With rev-vdW-DF2, we obtain for the reaction CH2CHCH2O* + O* → CH2CHCHO* + OH* on Ni(111) (remark: not checked against measurements) a reaction energy (each species adsorbed separately) of -0.21 eV.
With r2SCAN+rVV10, we obtain for a single Ru adatom on C-covered Pt(111) (θ_C = 0.25 ML) (remark: the added element's arrangement is assumed) a distance to the nearest C atom (at the easiest hop's saddle) of 1.83 Å, a height above the clean surface's outermost atom (at the easiest hop's saddle) of 1.18 Å, a Bader charge (at the easiest hop's saddle) of 0.56 e and a magnitude of its Hirshfeld spin moment (at the easiest hop's saddle) of 1.50 μB.
With hybrid DFT (HSE06), we obtain for a F-for-O substitution complexed with a La-for-Zr substitution (F_O–La_Zr) in hafnium zirconate [Pc, monoclinic] (polar orthorhombic phase, Hf and Zr in alternate (001) planes, charge -1, spin 1/2, on the O site with 1 Hf and 2 Zr at a mean 2.11 Å, about C1 symmetry, nucleus: La with 7 O at 2.21 to 2.91 Å and 1 F at 2.45 Å, part of the defect, 4.02 Å from the atom with the most spin) (remark: this charge is never the stable one) a net spin on the atom (in its Voronoi cell) of 0.001 electrons.
Calculations on an ordered alloy with Ge on 1 of 16 Cu sites in copper [Fm-3m, cubic] (neutral Cu15Ge cell of symmetry Im-3m, in tension along [110], other stresses relaxed) with DFT (r2SCAN) yield a distance between the Cu-Cu neighbours that the load stretches most (at 8.1% tensile strain) of 2.774 Å, a distance between the Cu-Cu neighbours that the load stretches most (at 8.8% tensile strain) of 2.790 Å and a distance between the Cu-Cu neighbours that the load stretches most (at 10% tensile strain) of 2.822 Å.
Calculations on an N atom (in C9H24N3Ti; bonded to 2 C and Ti; one of 2 alike) of reacted Ti(NEtMe)4 (split into C9H24N3Ti (on Si and Ti) and C3H8N (on Ti)) on bare C54-TiSi2(001) (coverage 0.64 per nm²) with PBEsol ΔSCF on r2SCAN+rVV10 geometries (remark: its lab check passed, but had no case like this; the thin slab distorts; the surface is metastable, as it has a lower form; other products may be lower) yield a core-level N 1s binding energy (from the Fermi level, calibrated to one measured line) of 398.02 eV.
With PBE0-D3(BJ)//ωB97X-D3(BJ), we obtain for the gas-phase dissociative ionization e⁻ + CoCp(CO)(NCMe) → Co(CO)(NCMe)⁺ + Cp + 2 e⁻ (NCMe: acetonitrile) (remark: not checked against measurements; a ground state's spin is unsure) a thermochemical threshold energy at 0 K of 8.29 eV.
With optB86b-vdW on r2SCAN geometries, we obtain for vanadium diffusion by exchange with a vacancy in moly disilicide [I4/mmm, tetragonal] (on Mo's site, paired with a vacancy of Mo) (remark: not checked against measurements; may not be converged with the cell's size) a solute-vacancy binding energy (positive if they attract) of 0.00 eV.
With PBEsol on HSE06 geometries, we obtain for an O vacancy (charge 0; 1.6 Å into the amorphous SiO2 from the SiO2/HfO2 interface nearest the channel's upper face; nearest its centre are Si at 1.1 Å, Si at 1.3 Å and O at 2.1 Å) in a stack of HfO2/SiO2 on Si(001) (remark: atoms' shifts narrowly missed their lab check; one small model of the interface) an initial-state O 1s binding-energy shift caused by the defect (one atom 2.7 Å from the defect's centre) of 0.09 eV, an initial-state O 1s binding-energy shift caused by the defect (one atom 3.1 Å from the defect's centre) of 0.19 eV, an initial-state Si 2p binding-energy shift caused by the defect (one atom 3.2 Å from the defect's centre) of 0.67 eV, an initial-state O 1s binding-energy shift caused by the defect (one atom 3.2 Å from the defect's centre) of -1.36 eV, an initial-state Si 2p binding-energy shift caused by the defect (one atom 3.5 Å from the defect's centre) of 0.06 eV and an initial-state O 1s binding-energy shift caused by the defect (one atom 3.6 Å from the defect's centre) of 0.24 eV.